Calculated properties

Q: What does r2SCAN with a full core hole give for an O atom (neighbours Ga at 1.84 Å (which has 4 O), Ga at 1.96 Å (5 O), Zn at 2.02 Å (4 O); 1.92 Å from the defect) at an O vacancy (charge +2; the missing O was bonded to 2 Ga and 1 Zn; nearest metals Ga at 1.9 Å, Ga at 2.0 Å, Zn at 2.2 Å, Zn at 3.1 Å and Ga at 3.2 Å) in gallium zinc oxide (amorphous, 1 Ga per 1 Zn) (1 eV broadening, energy scale calibrated to ZnO's measured peak) (remark: not checked against measurements; a learned potential made the glass)?
A: The O K-edge absorption intensity at the top of peak 1 of 2 (as a cross section) is 1.04 Mb and the O K-edge XAS intensity at the top of peak 2 of 2 (as a cross section) is 0.44 Mb.

Q: What does PBEsol + non-self-consistent spin-orbit coupling on rescaled r2SCAN geometries give for a free-standing 0.42 nm thick (110) film of Al3Zr in No. 139 (D023 structure, 3 atomic layers, both faces Al-terminated, 300 K, current along [1-10]) (remark: not checked against measurements; partly reconstructed from the ideal cut; very sensitive to the Fermi level)?
A: The width-normalised Sharvin conductance GSh/W is 2.57 G₀/nm, the specific ballistic conductance Gb/A is 0.471 ×10¹⁵ S/m², the ballistic conductance per unit area relative to bulk is 1.08 and the conductivity normalised by its bulk value at the same constant τ is 0.837.

Task: estimate the binary-encounter-Bethe (BEB) theory on G0W0 levels//ωB97X-D3(BJ) result for gaseous V(O)H2 (name: dihydridooxovanadium) (remark: not checked against measurements).
Answer: total ionisation cross section σ_ion for 70 eV electrons 6.31 Å², total ionisation cross section σ_ion for 100 eV electrons 6.31 Å², total ionisation cross section σ_ion for 200 eV electrons 5.30 Å², total ionisation cross section σ_ion for 500 eV electrons 3.29 Å² and total ionisation cross section σ_ion for 1000 eV electrons 2.04 Å²

Q: What does r2SCAN+rVV10 give for the removal of one surface atom as AuCl(g) on Au(100) surface carrying 3.0 adsorbed chlorine atoms per nm², with no termination before adsorption (1.34 nm² cell) (remark: not checked against measurements; an upper bound)?
A: The removal energy at the easiest site found, with any ligands taken from the surface is 3.94 eV.

Q: What does one-shot HSE06 on r2SCAN+rVV10 orbitals and geometries give for a free-standing (-111) slab of monoclinic (P21/c) Hf0.5Zr0.5O2 with 6 cation layers (Hf and Zr in alternate planes, 2×1 cell, bare, doped with 1 Si for Hf per 88 Å² cell, dopants in the middle layers) (remark: not checked against measurements)?
A: The silicon doping energy ΔE for film + SiO2 (α-cristobalite) → doped film + HfO2 (monoclinic) is 2.301 eV per Si.

Task: estimate the harmonic transition-state theory on optB88-vdW//rev-vdW-DF2 result for the reaction SiBr3CH3* → SiBr3* + CH3* on Mo/Si-terminated tetragonal MoSi2(110) (remark: the same calculation in rev-vdW-DF2 missed its lab check on barriers).
Answer: log10 of the forward rate constant in s⁻¹ at 200 °C -4.4, log10 of the forward rate constant in s⁻¹ at 300 °C -1.3, log10 of the forward rate constant in s⁻¹ at 400 °C 0.9, log10 kb (s⁻¹ per site, unit coverages) at 300 °C 3.2 and log10 of the reaction probability per gas-surface collision at 300 °C 0.0

Q: What does transition-state theory on HSE06-D3(BJ)//r2SCAN+rVV10 give for the reaction O-SiHCl2* + H2 → O-SiH2Cl* + HCl (co-reactant's ligand exchange; following O-H* + SiHCl3 → O-SiHCl2* + HCl; the grafted Si is bonded to one O of the surface) on OH-terminated α-cristobalite SiO2(101) with 4.9 OH nm⁻² as single silanols (1.63 nm² cell) (remark: r2SCAN+rVV10 missed its lab check on barriers)?
A: The log10 of the barrier-crossing rate in s⁻¹ per vacant site from the gas phase at 100 °C and 1 Torr is -23.5, the log10 of the barrier-crossing rate in s⁻¹ per vacant site from the gas phase at 200 °C and 1 Torr is -17.7, the log10 of the barrier-crossing rate in s⁻¹ per vacant site from the gas phase at 300 °C and 1 Torr is -13.9 and the log10 of the barrier-crossing rate in s⁻¹ per vacant site from the gas phase at 400 °C and 1 Torr is -11.2.

Task: estimate the PBE0-D3(BJ)//ωB97X-D3(BJ) result for the gas-phase protolysis Al(CH3)2Cl + CH3CH(CH3)OH → Al(CH3CH(CH3)O)(CH3)Cl + CH4 (remark: the same calculation in ωB97M-V missed its lab check on activation energies).
Answer: ΔH‡ (298 K, singlet path, vs. separated reactants) -35.0 kJ mol⁻¹

Q: What does r²SCAN give for an interfacial In dangling bond backed by two P and one O, with H added, in HfO2 on In-terminated InP(001) (1.0 Å into the InP from interface 2, the lower cation-terminated (001) face of InP against HfO2) (remark: one site in one model; this method missed its lab check)?
A: The equilibrium In-H bond length, charge state 0 is 1.759 Å, the indium–hydrogen harmonic stretching wavenumber, charge state 0 is 1638 cm^-1, the anharmonic indium-hydrogen stretching wavenumber, charge 0 is 1572 cm^-1, the harmonic vibrational frequency of the In-D stretch, charge 0 is 1164 cm^-1 and the anharmonic fundamental In–²H stretch wavenumber, charge state 0 is 1130 cm^-1.

Q: What does DD-PBE0 on HSE06 geometries give for the Zr_{C} defect in cubic diamond (C) (charge +1, spin 1/2, about Cs symmetry, nucleus: Zr with 12 C at 1.90 to 2.65 Å, part of the defect, 1.9 Å from the atom with the most spin)?
A: The quadrupole interaction constant eQV_zz/h for zirconium-91 is 31.6 MHz and the integrated spin magnetization in the atom's Voronoi volume is 0.167 electrons.

Task: estimate the r2SCAN on r2SCAN+rVV10 geometries result for one CH4 molecule in GeSe2 glass (at one cell's lowest site, centred 3.27 Å from the nearest atom of the undisturbed glass, closest contact H to Se 2.88 Å) (remark: not checked against measurements; a learned potential made the glass).
Answer: dissolution energy (referenced to the free gas, negative if favorable) 0.04 eV

Task: estimate the r2SCAN+rVV10 result for the reaction CoBr* + Cl* + HBr(g) → CoBr2* + HCl(g) at the added Co atom (originally bonded to 4 Cl) on CoCl2(10-14) with a single CoCl2 unit added (1.49 nm² cell) (remark: not checked against measurements).
Answer: ΔE of ligand uptake -0.24 eV

Q: What does r2SCAN+rVV10 give for Ge(111), H-capped at every top Ge atom, with Br in place of 0.8 H per nm² (1.25 nm² cell) (remark: from a provisional projection)?
A: The ICOHP(Br-Ge), mean for added Br bonded to 1 Ge is -5.27 eV and the average covalent bond order ICOBI between Br and Ge for newly added Br bonded to 1 Ge is 0.86.

Task: estimate the optB88-vdW//rev-vdW-DF2 result for the surface reaction SiH2I2_ad → SiHI2_ad + H_ad on Si-terminated Mo3Si(110) in the presence of 5.9 coadsorbed I per nm² (1.35 nm² cell) (remark: the same calculation in rev-vdW-DF2 missed its lab check on clean surfaces' barriers; the layer rearranges into a higher form than its reference, and a lower one may exist; it binds differently on the clean surface).
Answer: TS energy shift, covered minus clean surface, gas-referenced 2.32 eV

Task: estimate the rev-vdW-DF2//r2SCAN+rVV10 result for the reaction O-H* + O-ZnEt* → (O)2Zn* + C2H6 (later ligand exchange; following O-H* + ZnEt2 → O-ZnEt* + C2H6; the grafted Zn is bonded to two O of the surface) on amorphous InGaZnO4 with 6.9 OH/nm² (1.16 nm² cell) (remark: not checked against measurements; one patch of a glass that a learned potential made).
Answer: E_rxn to the isolated products, best site sampled 0.62 eV

Q: What does rev-vdW-DF2//r2SCAN+rVV10 give for the etch step *Ta + *OH + HF(g) + H2O(g) → *Ta-F + H2O(g) + H2O(g) (HF turning OH into H2O, with H2O as the proton's relay) on amorphous Ta2O5 with a surface OH density of 4.7 nm⁻² (at a site with one Ta that starts bonded to O at 1.88, O at 1.89, O at 1.90, O at 1.91 and O at 2.05 Å, 1.27 nm² cell) (remark: not checked against measurements; a better way to the gas may need less; one patch of a glass that a learned potential made; the saddle may be that of another motion; the surface is metastable, as it has a lower form)?
A: The ΔE_overall (maximum of later-state minus earlier-state energy, incl. desorption) is 1.46 eV.